Crystal	Case	Theory	Remark	Transition-state energy relative to the gas-phase reactant [eV]
O2* → 2 O* on O-precovered Ru(0001) (11.8 O/nm²)	lateral cell area: 1.02 nm²	r2SCAN+rVV10//rev-vdW-DF2	the same calculation in rev-vdW-DF2 missed its lab check on clean surfaces' barriers; any barrier to entering the layer is left out	-0.84